First-principles data

With r2SCAN+rVV10, we obtain for the etch step (*O)SiF3 + HF(g) + HF(g) → *OH + HF(g) + SiF4(g) (HF breaking the last Si-O back bond, with a second HF as the proton's relay; once the site has reacted with 2 HF; the site also has a dative bond to *NH2) on amorphous Si2N2O with 1.7 NH2, 3.4 OH and 3.4 NH per nm² (at the Si that starts bonded to F at 1.64, F at 1.64, F at 1.67, N at 1.75 and O at 1.77 Å, whose 1.77 Å bond breaks, 1.18 nm² cell) (remark: its edge-sharing tetrahedra may be unusually reactive; one patch of a glass that a learned potential made; one site of one small amorphous model; the reference surface relaxed to a lower form; the surface is metastable, as it has a lower form) a length of the newly formed O–H bond in the product of 0.99 Å.